Simulation summary

r2SCAN meta-GGA gives MoFeP in Pnma a shear modulus μ of 154 GPa, a Young's modulus of 391 GPa, a Poisson's ratio ν of 0.27, a ρ of 8.48 g/cc, a bulk modulus B of 284 GPa and an A^U of 0.12.
r²SCAN + SOC gives monoclinic Ag₂Cl₃HgI in Cm, no. 8 a spin-orbit-induced spin splitting in the valence band of 18 meV, a spin splitting ΔCB of 11 meV and a conduction-band spin-splitting coefficient α of 0.32 eV Å.